Au$_3$W (space group Fm$\bar{3}$m) by EAM (force field) (remark: doubtful: the cell and its end members may not have kept one structure) => mixing enthalpy (reference states: W and Au, both in space group Im$\bar{3}$m) 416.1 meV atom⁻¹